Computed values

gas-phase reaction WCl5 + cyclo[OSiH2OSiH2OSiH2] → W(OSiH2OSiH2OSiH2Cl)Cl4, second reactant: a molecular model of a siloxane ring of three Si; surface modeled: silica by transition-state theory with Eckart tunneling on PW6B95-D3(BJ)//ωB97X-D3(BJ) (remark: not checked against measurements; strong spin-orbit coupling is left out) -> log10 of the high-pressure-limit rate constant (cm³ molecule⁻¹ s⁻¹) at 100 °C -19.7, log10 of the high-pressure-limit rate constant (cm³ molecule⁻¹ s⁻¹) at 200 °C -18.7, log10 of the high-pressure-limit rate constant (cm³ molecule⁻¹ s⁻¹) at 300 °C -18.0, log10 of the high-pressure-limit rate constant (cm³ molecule⁻¹ s⁻¹) at 400 °C -17.5
tetragonal AgCsCl3 (space group #139), relaxed using the r2SCAN functional by HSE06 + Boltzmann transport with a constant mean free path (remark: the same calculation in r2SCAN missed its lab check; without dispersion, so weakly bound layers or chains may lie too far apart; the mean Hall coefficient's sign depends on the scattering that is assumed; so anisotropic that a polycrystal's value can lie far from the mean) -> ordinary RH (B ∥ a, B → 0, 295 K) 33.0 ×10⁻¹⁰ m³/C, normal Hall coefficient at 295 K in a weak magnetic field parallel to c (negative for n-type conduction) -65.3 ×10⁻¹⁰ m³/C, ordinary ⟨RH⟩ (295 K, B → 0, orientation average) 0.211 ×10⁻¹⁰ m³/C